DFT results

## CMgN2 (R-3m)
HSE06 results
calculated minimum direct band gap: 5.96 eV

## As3BiO6 (P2_12_12_1)
r²SCAN+rVV10 results
modulus of rigidity: 18 GPa
Young's modulus E: 46 GPa

## Sr2P7I (P213)
r2SCAN results
modulus of rigidity: 11 GPa
Young's modulus E: 29 GPa

## CdAl2Te4 (Pmn21)
r²SCAN+rVV10 results
average volume per atom: 32 A^3/atom

## I-Cu2S4W
r²SCANh results
net magnetic moment μ: 0.0 μB/atom

## 2H-BaMnO3 (P6_3/mmc)
r2SCAN results
area-averaged γ of the equilibrium crystal shape (ECS): 0.81 J/m2
Wulff area fraction of the main facet family: 67 %
flatness of the Wulff construction: 1
Wulff shape elongation: 2.05
sphericity of the equilibrium crystal shape: 0.87
formation energy ΔEf for a 5 nm crystallite: -2.526 eV atom⁻¹

## CuHgPS4 (Pna2_1)
HSE06 results
calculated energy band gap: 1.9 eV

## Cu6O8Pt (P2/m)
HSE06 results
remark: the magnetic order is undecided
maximum local moment m_max: 0.71 μB
μ0M: 0.09 T
energy gain of the FM state over the most stable alternative spin configuration: -26 meV per magnetic atom

## KScZr2O2N2 (R3m)
r2SCAN results
net magnetic moment μ: 0.0 μB/atom

## Ba3O6Y2 (R-3c)
r2SCAN results
net magnetic moment μ: 0.0 μB/atom

## O7Pt3Zn (0001) surface (R-3)
r2SCAN results
IP: 6.7 eV

## AgBrFH (150) surface (Cmc2_1)
r²SCAN+rVV10 results
surface energy σ: 0.2 J/m2

## Ag3Ga4Se8 (P-4)
r²SCAN+rVV10 results
average volume per atom: 25 A^3/atom

## Al2MnTi (P4/mmm)
r2SCAN results
ΔEf: -0.4 eV atom⁻¹

## Ta7Ni18Pd3 (Pmmn)
r2SCAN results
average volume per atom: 12 A^3/atom

## NiRuSbTe3 (P2_1)
r2SCAN results
average volume per atom: 22 A^3/atom

## scheelite GeO4Zr (114) surface
r2SCAN results
surface energy σ: 1.3 J/m2

## FeGaRh2 (P4/mmm)
r2SCAN results
net magnetic moment μ: 0.0 μB/atom

## MnSiY (P4/nmm)
r2SCAN results
net magnetic moment μ: 0.0 μB/atom

## AsCs4F3 (Cmcm)
r²SCAN+rVV10 results
modulus of rigidity: 10 GPa
Young's modulus E: 26 GPa

## CoRh2Zn (P4/mmm)
r2SCAN results
net magnetic moment μ: 0.9 μB/atom

## YCu3Al4O12 (Im-3)
B3LYP results
net magnetic moment μ: 0.0 μB/atom

## BaPd3O7 (R-3)
r²SCAN+rVV10 results
ρ: 5.77 g cm⁻³
E_compound − E_competing phases: 53 meV per atom
E_coh: 4.24 eV atom⁻¹

## Al2CuLiS4 (Cmc2_1)
r2SCAN results
calculated minimum direct band gap: 2.64 eV